DFT results

1. Li14MnCuO9 (P3), +2% biaxial strain in the (0001) plane: PBEsol+DMFT theoretical band gap 0.00 eV